{"compound": "MnPd5Cd4", "space_group": "P4/mmm, #123", "method": "r2SCAN", "bulk modulus B [GPa]": 130}
{"compound": "Na2CuAl4Si2", "space_group": "I4/mmm", "method": "r2SCAN", "bulk modulus B [GPa]": 54}
{"compound": "V2Fe3Co4Pd9", "space_group": "P4/mmm, #123", "method": "r2SCAN", "bulk modulus B [GPa]": 189}
{"compound": "La2CoCuGe2N2", "space_group": "P-4m2", "method": "PBEsol", "bulk modulus B [GPa]": 134}